Calculated properties

* H-terminated Si(100)-(2×1) (one H per dimer atom), surface Si atom (bonded to 3 Si, and to Si of the adsorbate; level with the adsorbate-free surface's top heavy atom) beside the adsorbed product of the step Si-H* + Si2Cl6 → Si-Si(SiCl3)Cl2* + HCl (SiCl3 = trichlorosilyl), areal coverage of 0.85 per square nanometer: PBEsol ΔSCF on r²SCAN+rVV10 geometries (remark: its lab check passed, but had no case like this; the product may have lower forms) core-level Si 2p3/2 binding energy (from the vacuum level of the adsorbate-free surface, calibrated to one measured line) 104.19 eV, core-level Si 2p3/2 binding-energy shift (relative to the substrate's own line) 0.20 eV
* dehydrated amorphous SiO2 surface exposing strained silicon atoms and bearing 1.4 free OH groups per square nanometer, Si atom (in Cl3Si; bonded to 3 Cl, and to O of the surface) of reacted SiCl4 (split into Cl3Si (on O) and Cl (on Si)), areal coverage of 0.69 per square nanometer: r²SCAN ΔSCF on r²SCAN+rVV10 geometries (remark: its lab check passed, but had no case like this; one small patch, and a learned potential made the glass; the surface is metastable, as it has a lower form; other products may be lower) core-level Si 2p3/2 binding energy (from the vacuum level of the adsorbate-free surface, calibrated to one measured line) 109.46 eV, core-level Si 2p3/2 binding-energy shift (relative to the substrate's own line) 0.65 eV, initial-state part of the Si 2p3/2 shift (relative to the substrate's own line) 0.98 eV, final-state (screening) part of the Si 2p3/2 shift (relative to the substrate's own line) -0.33 eV